Simulation summary

CCSD(T)//ωB97X-D3(BJ) predicts that the gas-phase dissociative ionization e⁻ + La(NMe2)2(OH) → La(NMe2)(OH) + NMe2⁺ (rearranged) + 2 e⁻ (remark: not checked against measurements) has a thermochemical threshold energy at 0 K of 9.11 eV.